Simulation summary

Within r²SCAN+U, Cs5Tl2Mn2F11 (Amm2) is found to have a maximum local magnetic moment of 4.23 μB, a saturation magnetization of 0.00 T and a min(E_non-FM) − E_FM of -15.9 meV per magnetic atom.
Within r²SCAN+rVV10, Tl10Na2O5I2 (No. 12) is found to have a modulus of elasticity in shear of 8 GPa and an elastic modulus (E) of 21 GPa.
Ba2EuBiO6 (R-3) was studied in r²SCAN+rVV10 (remark: the magnetic order is undecided), where its maximum local magnetic moment equals 5.90 μB, its saturation magnetization equals 0.43 T and its min(E_non-FM) − E_FM equals 0.0 meV per magnetic atom.
MnCuRb2O4 (No. 82) was studied in DFT (PBE), where its cell volume per atom equals 16.8 Å³/atom.
Within r²SCAN+U, barium manganese carbonate (No. 148) is found to have a formation energy per atom of -2.18 eV/atom.
Within DFT (r2SCAN), AgCrS2 (R3m) is found to have a bulk modulus B of 84 GPa.
Within DFT (r2SCAN), RbNaO2 (P63/mmc) (remark: the crystal is unstable) is found to have a decomposition energy per O2 released of 1.19 eV per molecule.
Within DFT (r2SCAN), Ni2Mo3VB4 (No. 25) is found to have a bulk modulus B of 306 GPa.
Within DFT (r2SCAN), Er3OsSi2 (P63/mcm) is found to have a D_calc of 9.11 g/cc, an energy above the convex hull of competing phases of 220 meV/atom and an electronic density of states at the Fermi level N(E_F) of 0.34 per eV per atom.
Th2BaRaO6 (No. 225) was studied in hybrid DFT (HSE06), where its formation energy per atom equals -3.34 eV/atom.
Within r²SCAN+rVV10, CsPt2Hg3 (P6/mmm) is found to have a modulus of elasticity in shear of 22 GPa and an elastic modulus (E) of 59 GPa.
In experiments on LiHSO4 (P21/c), the formation enthalpy is -1143 kJ/mol. Within r²SCAN+rVV10, LiHSO4 (P1) is found to have a formation energy per atom of -1.63 eV/atom.
CrYN2 (No. 166) was studied in r²SCAN+rVV10, where its maximum local magnetic moment equals 2.40 μB, its saturation magnetization equals 0.00 T and its min(E_non-FM) − E_FM equals -88 meV per magnetic atom.
ULuBa2O6 (No. 225) was studied in DFT (PBE), where its total magnetic moment per atom equals 0.10 μB per atom.
Within DFT (r2SCAN), NaCo3Ru4O12 (Im-3) is found to have a D_calc of 6.55 g/cc, an energy above the convex hull of competing phases of 47 meV/atom, an E_coh per atom of 4.97 eV/atom and an electronic density of states at the Fermi level N(E_F) of 0.20 per eV per atom.
CrNaCl3 (No. 20) was studied in r²SCAN+U, where its maximum local magnetic moment equals 3.46 μB, its saturation magnetization equals 0.00 T and its min(E_non-FM) − E_FM equals -45 meV per magnetic atom.
CsKPt3Se4 (Fdd2) was studied in r²SCAN+rVV10, where its total magnetic moment per atom equals 0.00 μB per atom.
Within DFT (PBE), Co3CuO6 (No. 146) is found to have a total magnetic moment per atom of 0.20 μB per atom.
Within DFT (r2SCAN), ZnCo4La (No. 187) is found to have a maximum local magnetic moment of 1.73 μB, a saturation magnetization of 0.71 T, an unsigned degree of spin polarisation at E_F of 59 % and a min(E_non-FM) − E_FM of 8 meV per magnetic atom.
KScW2O8 (C2/c) was studied in hybrid DFT (HSE06), where its calculated smallest direct band-gap energy E_g,dir equals 4.72 eV.
NiFeGaO4 (Imma) was studied in DFT (PBE), where its total magnetic moment per atom equals 0.43 μB per atom.
Within r²SCAN+rVV10, Li5BO4 (No. 63) is found to have a formation energy per atom of -2.27 eV/atom.
Ge(TeO3)2 (P21/c) was studied in hybrid DFT (HSE06), where its formation energy per atom equals -1.21 eV/atom.
Within DFT (r2SCAN), MnK3SbCO3 (No. 4) is found to have a calculated smallest direct band-gap energy E_g,dir of 1.31 eV.